DFT results

* chalcopyrite BeSnAs2 (No. 122), (101) surface plane, top layer As, then Sn, from the bulk band edges: DFT (r2SCAN) conduction band minimum below the vacuum level 3.76 eV